When TaAg2In [P4mm] is calculated with GGA-PBEsol, the lowest optical-branch frequency at the BZ center (negative for an imaginary mode) is 76.99 cm-1, the e-ph resistivity at 300 K (I ∥ ab) is 13.00 μΩ-cm, the phonon contribution to the c-axis resistivity at 300 K is 19.09 μΩ-cm, the λ is 0.256 and the mean free path of electrons at 300 K is 10.68 nm.
We ran optB86b-vdW on In2Ga2N3As [Pmm2] (+3.6% biaxial strain in the (010) plane, other dimensions held) and found that its electronic DOS in a window of about ±0.2 eV centered on the Fermi energy is 0.125 states/eV per atom.
We ran HSE06 hybrid DFT on SrGa3 [R-3m] (remark: doubtful: it includes the strain energy of another functional's geometry) and found that its E_form is -0.35 eV/atom.
We ran vdW-DF-cx on silicon ditelluride [Ibam] (-1.5% biaxial strain in the (001) plane) and found that its lowest optical-branch frequency at the BZ center (negative for an imaginary mode) is 59.83 cm-1.
We ran PET-OMAD-S (machine-learned potential) on ordered Mg0.5Cd0.5SiSb0.5As1.5 [P1] and found that its atomic volume is 25.0 A^3/atom.
When RbNaSc2S4 [P-6m2] is calculated with r2SCAN meta-GGA, the lowest optical-branch frequency at the BZ center (negative for an imaginary mode) is 53.89 cm-1, the average high-frequency dielectric constant is 5.283, the directionally averaged long-wavelength refractive index is 2.298 and the birefringence Δn (ne − no) is -0.332.
We ran PBEsol+DMFT on L12 MnPt3 (+1% biaxial strain in the (111) plane) and found that its largest persistent d-electron local moment in the paramagnet is 3.983 Bohr magnetons and its largest instantaneous d-electron local moment is 4.086 Bohr magnetons.
We ran GGA-PBEsol on TaTiSi2 [Amm2] and found that its electronic DOS in a window of about ±0.2 eV centered on the Fermi energy is 0.559 states/eV per atom, its average electron speed at the Fermi level is 4.090 10⁵ m/s, its Voigt–Reuss–Hill shear modulus is 98.55 GPa, its modulus of elasticity (Hill average) is 251.0 GPa, its unscreened plasma energy averaged over polarisation directions is 4.488 eV and its ⟨ρλ⟩ (orientational average) is 11.80 10⁻¹⁶ Ω m².
We ran r2SCAN meta-GGA on Ga3Al2BP6 [P3m1] (on the lattice of Ga3Al2BAs6) (remark: without LO-TO splitting) and found that its maximum zone-center phonon frequency (no LO-TO splitting) is 666 cm-1.
When SrCuTeF [P4/nmm] (+2.4% uniaxial strain along [100]) is calculated with GGA-PBEsol (remark: doubtful), the static dielectric constant κ is 14.2.
We ran PET-OMat-S (machine-learned potential) on NaLiIn2Se4 [I-4] and found that its E_form is -0.84 eV/atom.
When LiCuGa2Se2S2 [C2] is calculated with r2SCAN+rVV10, the direction-averaged hole mass mh (harmonic mean) is 0.530 m_e and the LiCuGa2Se4–LiCuGa2S4 mixing energy (I-4 endmembers as reference) is 5.323 meV/atom.
We ran HSE06 hybrid DFT on AlB2-type chromium diboride (remark: without LO-TO splitting) and found that its maximum zone-center phonon frequency (no LO-TO splitting) is 930 cm-1.
When NaGdSe2 [R-3m] (-2.4% biaxial strain in the (0001) plane) is calculated with BLYP+U, the magnetization M is 1.75 μ_B/atom.
When TiP2O6F2 [P-3m1] is calculated with HSE06+D3, the cell length a is 5.217 Å, the crystal density is 2.857 g/cm³, the nearest-neighbor distance averaged over all atoms is 1.546 Å and the average distance d_avg from P to the 4 nearest atoms is 1.510 Å.
When Fe5Ru [Cmmm] is calculated with PET-OMat-S (machine-learned potential) (remark: without LO-TO splitting), the maximum zone-center phonon frequency (no LO-TO splitting) is 292 cm-1.